| Crystal | Space group | System | Theory | Remark | Result |
|---|---|---|---|---|---|
| surface-fluorinated α-Al2O3(0001), 10.2 F nm⁻² | - | ligand transfer F* + SiHCl(CH3)2 → H* + SiFCl(CH3)2, which hands H to a top Al atom (originally bonded to 2 O and 2 F), 1.37 nm^2 surface supercell | rev-vdW-DF2//r2SCAN+rVV10 | not checked against measurements; the starting site has a lower form | energy of the most strongly bound state found (relative to the separated reactants) -0.51 eV; reaction energy (from the most strongly bound state found to the separated products) 0.73 eV |
| substitutional B_Si near the interface of SiO2 on a Si3N4 substrate | - | a-SiO2 side, 0.8 Å from interface 2, local coordination 1 N + 3 O | r2SCAN | one site in one model; shallow levels aren't counted | stable charge across the gap of amorphous Si3N4 -1 e |
| OH-terminated amorphous InGaZnO4 (6.9 OH nm⁻²) | - | band of the antisymmetric Si-Cl stretch of Cl bonded to Si (2 modes per cell) at the reacting site after the step O-H* + O-Si(SiCl3)Cl2* → (O)2Si(SiCl3)Cl* + HCl (earlier: Si2Cl6 binds at O-H and loses Cl as HCl; SiCl3 = trichlorosilyl), supercell cross-section 1.2 nm² | PBEsol | such values missed their lab check in r2SCAN+rVV10; one small patch, and a learned potential made the glass; another conformer than in r2SCAN+rVV10; the product may have lower forms | harmonic wavenumber (intensity-weighted mean) 563 cm-1 |
| GaN | - | Ca–Si defect pair (CaGa–SiGa), charge 0, C1 symmetry, local vibrational mode: the 4th highest of 9, mostly of atoms other than the defect's Si | r2SCAN | may lie within the host's longitudinal optical band | share of the mode's kinetic energy (on an N 1.80 Å from the defect's Si) 0.27; share of the mode's kinetic energy (on a nearby N, the higher in share of 2 such) 0.14; share of the mode's kinetic energy (on a nearby N, the lower in share of 2 such) 0.13; share of the mode's kinetic energy (on the defect's Si) 0.09 |
| zinc-blende GaP | F-43m | Si on Ga's site next to a vacancy of P, charge +1, spin 1/2, about Cs symmetry, nucleus: Ga with 4 P at 2.35 to 2.39 Å, 3.9 Å from the atom with the most spin | PBEsol on HSE06 geometries | this charge is never the stable one | net spin on the atom (in its Voronoi cell) 0.021 electrons |
| the gas-phase ligand exchange SnHCl3 + SiH4 → SnH2Cl2 + SiH3Cl | - | - | ωB97X-D3(BJ) | - | activation entropy at 298 K and 1 bar (from separated reactants, singlet path) -135.3 J/(mol K); zero-point contribution to the activation enthalpy (from separated reactants, singlet path) 5.5 kJ/mol |
| a-In–Ga–Zn–O with cation ratio In:Ga:Zn = 1:3:6 | - | O atom (neighbours Ga at 1.83 Å (which has 4 O), Zn at 1.93 Å (4 O), Zn at 1.98 Å (4 O); 2.61 Å from the defect) at interstitial H (charge -1; as H on metal; nearest metals Ga at 1.6 Å, Ga at 2.0 Å, Ga at 2.9 Å, In at 3.0 Å and Zn at 3.3 Å) | LAK ΔSCF on r2SCAN geometries | not checked against measurements; a learned potential made the glass; usually not the lowest form at this charge; without the cell's charged background, about 0.2 eV higher per unit of positive charge | core-level O 1s binding-energy shift (relative to its element's mean in the defect-free film) -0.46 eV |
| gas-phase abstraction Co(Me-amd)2 + H → Co(CH3NC(CH2)NCH3)(Me-amd) + H2 | - | Me-amd: N,N'-dimethylacetamidinate | ωB97X-D3(BJ) | - | activation entropy at 298 K and 1 bar (from separated reactants, quintet path) -93.2 J/(mol K); zero-point contribution to the activation enthalpy (from separated reactants, quintet path) -6.3 kJ/mol |
| boundary diffusion of Zn in fcc Cu along the Σ11 (113)[1-10] symmetric tilt boundary | - | - | PBEsol | the same calculation in r2SCAN missed its lab check | activation energy including any defect formation (along [1-10]) 1.37 eV; activation energy including any defect formation (along [33-2]) 1.87 eV; activation energy in the easiest direction minus the bulk's -0.64 eV; activation energy in the easiest direction minus the bulk's, plus the segregation energy -0.72 eV |
| gas-phase dissociative ionization e⁻ + Hf(NMe2)3(NSi2H6) → Hf(NMe2)3⁺ + NSi2H6 + 2 e⁻ | - | - | PBE0-D3(BJ)//ωB97X-D3(BJ) | not checked against measurements | thermochemical threshold energy at 0 K 10.24 eV |
| hydroxylated α-cristobalite SiO2(101) (single silanols, 4.9 OH/nm²) | - | reaction O-SiH(NMe2)2* + H2O → O-Si(NMe2)2(OH)* + H2 (co-reactant's ligand exchange; following O-H* + SiH(NMe2)3 → O-SiH(NMe2)2* + HNMe2; the grafted Si is bonded to one O of the surface), slab area 1.63 nm² per cell | HSE06-D3(BJ)//r2SCAN+rVV10 | - | lowest unoccupied level of the slab (after the step, with any gaseous product gone, relative to vacuum) -0.90 eV |
| glassy Ga2O3 | - | O atom (bonded to 3 Ga; 2.55 Å from the defect) at an O vacancy holding one H (charge -1; as H on metal; the missing O was bonded to 3 Ga; nearest metals Ga at 1.6 Å, Ga at 1.9 Å, Ga at 2.1 Å, Ga at 3.2 Å and Ga at 3.4 Å) | r2SCAN | such values missed their lab check; a learned potential made the glass; metals trap two of the electrons | quadrupole coupling C_Q of ¹⁷O 5.99 MHz; field-gradient asymmetry η 0.47 |
| SiO2 on Si0.75Ge0.25(001) pseudomorphic to Si | - | Si dangling bond (backed by two Si and one Ge, a model of the Pb1 centre) near the interface, 1.0 Å into the Si0.75Ge0.25 from interface 1, total charge 0, reaction: Si-F → bare Si + F in a nearby bond | HSE06 + transition-state theory with a kT/h prefactor | one path at one site in one model; the bonds that change differ from those named; not checked against measurements | log10 of the forward rate per second (at 125 °C) -15.6; log10 of the forward rate per second (at 400 °C) -3.7; log10 of the reverse rate per second (at 125 °C) 8.1; log10 of the reverse rate per second (at 400 °C) 10.3 |
| the reaction Ir(hfac)(CO)2* + H* → Ir(CO)2* + Hhfac* on Ir(211) | - | Hhfac: hexafluoroacetylacetone (enol), hfac: hexafluoroacetylacetonate | harmonic transition-state theory on rev-vdW-DF2 | this method missed its lab check on barriers; the path may rise further; only an estimate, as no saddle converged | log10 of the forward rate constant in s⁻¹ (200 °C, per site at unit coverages) -0.1; log10 of the forward rate constant in s⁻¹ (300 °C, per site at unit coverages) 2.3; log10 of the forward rate constant in s⁻¹ (400 °C, per site at unit coverages) 4.0; log10 of the backward rate constant in s⁻¹ (300 °C, per site at unit coverages) 0.4 |
| gaseous BFCl2 | - | name: dichlorofluoroborane | binary-encounter-Bethe (BEB) theory on G0W0 levels//ωB97X-D3(BJ) | this method missed its lab check | peak total electron-impact ionization cross section 8.85 Å² |
| an O vacancy with added 2 H near the interface of SiO2 on Si(001) (model 3) | - | 0.4 Å into the amorphous SiO2 from interface 1 | HISS | one site in one model; not checked against measurements | binding energy (positive if bound) relative to 2 free H atoms (charge +2 before and after) 6.25 eV; binding energy (positive if bound) relative to 2 free H atoms (charge 0 before and after) 5.14 eV; binding energy (positive if bound) relative to 2 free H atoms (Fermi level at the VBM of Si) 5.14 eV; binding energy (positive if bound) relative to 2 free H atoms (Fermi level at mid-gap of Si) 5.14 eV; binding energy (positive if bound) relative to 2 free H atoms (Fermi level at the CBM of Si) 5.14 eV |
| clean β2(2×4) reconstruction of GaAs(001) | - | reaction PH2C(CH3)3(g) → PHC(CH3)3* + H* (dissociative adsorption) at the two atoms of one dimer (bare As and bare As), upper dimer, 2.55 nm² supercell | ωB97M-V//r2SCAN+rVV10 | not checked against measurements; the adsorbed state is at another site | adsorption energy before reaction (negative if bound) -1.39 eV |
| N2O adsorbed on Ru(0001) with a precoverage of 2.0 CH2CHCHCH2 nm⁻² | - | cell cross-section 1.02 nm^2 | r2SCAN+rVV10//rev-vdW-DF2 | the same calculation in rev-vdW-DF2 missed its lab check on clean surfaces | adsorption energy (negative if bound) -1.67 eV |
| single O atom on a freestanding 1H-WSe2 monolayer with one Se vacancy in the top surface | - | - | HSE06-D3(BJ) on r2SCAN+rVV10 geometries | r2SCAN+rVV10 missed the one such barrier measured; a lower site may be missing; the highest hop lies on one face, not in the crossing; partly strain, at r2SCAN+rVV10's lattice constant | barrier to pass through the sheet from where it lands (from above) 6.63 eV; barrier to pass through the sheet from where it lands (from below) 1.63 eV |
| extra Ni atom in densified amorphous SiO2 | - | charge state -1, ground-state site in each structural model, averaged over models | r2SCAN | the glass is a bond-switching model | Bader charge of Ni 0.26 e; net spin moment 1 μB |
| α-AlF3(01-12) with one added AlF3 unit | - | reaction Al(acnac)* + F* + Hacnac(g) → Al(acnac)2* + HF(g) (acnac = 4-iminopent-2-en-2-olate) at the added Al atom (originally bonded to 5 F), 1.92 nm² cell | rev-vdW-DF2//r2SCAN+rVV10 | not checked against measurements; a state may be metastable | reaction energy of the ligand's uptake -0.49 eV |
| one Br_Si substitutional defect in the outermost atomic plane of the C49-TiSi2(021) surface with Si termination | - | a < c < b setting, Br displaced off-site | rev-vdW-DF2 | this method missed its lab check on pure metals; the real surface would probably be partly covered by its own adatoms | substitution energy (Br taken from gaseous HBr minus ½ H2, Si returned to solid Si) -1.66 eV; segregation energy (from the like site 5.4 Å deep, negative if this site is favored) -4.40 eV |
| H_i defect in amorphous Ga-Zn oxide, cation ratio Ga:Zn = 1:2 | - | sample #6, 156 atoms | DD-PBE0 + transition-state theory with r2SCAN prefactors | a learned potential made the glass; the activation energy is too high, to judge by measurements | activation energy of the defect's diffusivity (charge +1, 100 to 400 °C) 1.10 eV; log10 of the diffusivity's Arrhenius prefactor in cm²/s (charge +1, 100 to 400 °C) -1.2 |
| hydroxylated hexagonal La2O3(0001), with 10.0 OH per nm² | - | Al atom (in C4H10Al; bonded to 2 C, and to 2 O of the surface) of the adsorbed product of the step O-H* + AlEt3 → O-AlEt2* + C2H6, coverage 0.83 per nm² | HSE06 ΔSCF on r2SCAN+rVV10 geometries | its lab check passed, but had no case like this; one of several forms of this termination; the surface is metastable, as it has a lower form; its calibration, in a metal, may not carry over; the product may have lower forms; a little less sure, as it converged slowly | core-level Al 2p3/2 binding energy (from the vacuum level of the adsorbate-free surface, calibrated to one measured line) 76.20 eV |
| gas-phase ligand exchange between Ti(CH3CH(CH3)O)4 and Si2H6 yielding Ti(CH3CH(CH3)O)3(SiH3) and SiH3OCH(CH3)2 | - | - | ωB97X-D3(BJ) | - | Ti-Si distance (new bond in the first product) 2.54 Å; Ti-Si Mayer bond order (new bond in the first product) 0.88; Hirshfeld charge on the Ti in the first product 0.49 e; Si-O distance (new bond in the second product) 1.64 Å; Si-O Mayer bond order (new bond in the second product) 1.13; Hirshfeld charge on the Si in the second product 0.37 e |
| Mo | Im-3m, cubic | decohesion at a (100) layer of lithium atoms substituting for molybdenum, 2.52 Li atoms/nm² (1 per 4 primitive surface cells), charge-neutral supercell, cleaved between atomic layers 1.58 Å apart | RPBE on rescaled r2SCAN geometries | the same calculation in r2SCAN missed its lab check; may be of another magnetic state | change in the relaxed work of separation per Li atom (its segregation energy from the crystal to the new surface, negative if it embrittles) -2.29 eV; relative change in the relaxed work of separation (from the pure crystal's) -15.3 % |
| ordered In0.5Al0.5P | P-4m2, tetragonal | As in an interstitial position (As_{i}) | r2SCAN with HSE06 band edges | a lower state may be missing; a further charge may be stable | lowest stable charge -1 e |
| the first transition state in the aqueous cleavage of the In-O bond of [In(OH)3-OSi(OH)3]⁻ (a cluster model of a silicate of In) by HF2⁻ | - | 3 further explicit waters, etchant at 1 mol/L, a path on which the metal first binds the new group; at this point: In-F forms | ωB97M-V/SMD//B3LYP-D4 | continuum solvation is poor at so high a charge | In-F Wiberg bond order (forming bond) 0.08 |
| adsorbate-free AlN(10-10) | - | ordered monolayer of the sulfonic acid C10H5F17O3S (R-SO3H → RSO3* + H*, R = 1H,1H,2H,2H-perfluorodecyl, H* on a surface anion) | BEEF-vdW on rev-vdW-DF2 geometries | this kind of calculation missed its lab check | packing density with the lowest energy per molecule (out of 2.16, 2.59 and 3.24) 3.24 molecules/nm² |
| amorphous Ru65W35 | - | melt-quenched | LDA on PBEsol geometries | a learned potential made the glass | density of states at the Fermi level 0.86 states/(eV atom) |
| 4H-SiC | - | P–S defect pair (PSi–SC), lowest-energy structure taken separately for each charge | HSE06 | the pair may not be bound; not checked against measurements | relaxation volume (charge +3, Fermi level at the valence band top) 7.6 Å³; relaxation volume (charge +3, Fermi level at the conduction band bottom) 8.8 Å³; slope of the formation energy with tensile biaxial strain in the (001) plane (charge +3, Fermi level at the valence band top) -310 meV/%; slope of the formation energy with tensile strain under uniaxial stress along [100] (charge +3, Fermi level at the valence band top, minimum over orientations) -127 meV/%; slope of the formation energy with tensile strain under uniaxial stress along [100] (charge +3, Fermi level at the valence band top, maximum over orientations) -114 meV/% |
| RuAl | Pm-3m, cubic | freestanding 0.44-nm-diameter nanowire oriented along the [111] direction, 6 atoms per unit cell, composition Al3Ru3, T = 300 K, transport along the wire axis | RPBE on rescaled r2SCAN geometries | not checked against measurements | ballistic conductance (Fermi level shifted by -0.2 eV) 3.29 G₀; ballistic conductance (Fermi level shifted by +0.1 eV) 1.82 G₀ |